Calculated properties

Q: What does PET-OMat-S (machine-learned potential) give for Si<sub>2</sub>CGe (11-20) in R3m (3.6-Å-thick slab)?
A: The surface energy is 0.81 J/m2.

Q: What does DFT (PBE) give for CoAgIr (100) in Imm2 (6.7-Å-thick slab) (remark: doubtful: it includes the strain energy of another functional's geometry)?
A: The surface energy is 2.18 J/m2.

Q: What does r2SCAN meta-GGA give for β-gallium(III) oxide (100) in C2/m (11.9-Å-thick slab)?
A: The surface energy is 0.68 J/m2.

Q: What does SevenNet-l3i5 (machine-learned potential) give for tetragonal tin(II) fluoride (001) (6.2-Å-thick slab) (remark: doubtful)?
A: The surface energy is 0.32 J/m2.

Q: What does DFT (PBE) give for CuAl<sub>7</sub> (11-20) in R-3m (7.1-Å-thick slab)?
A: The surface energy is 0.99 J/m2.

Task: estimate the MACE-MPA-0 (machine-learned potential) result for MgZn<sub>3</sub>O<sub>4</sub> (010) in Cm (4.9-Å-thick slab).
Answer: surface energy 1.07 J/m2

Q: What does DFT (PBE) give for ZrRuNiSi<sub>2</sub> (100) in I-4m2 (3.8-Å-thick slab)?
A: The surface energy is 2.02 J/m2.

Task: estimate the DFT (PBE) result for VWSi<sub>4</sub> (100) in C2/m (15.7-Å-thick slab).
Answer: surface energy 2.29 J/m2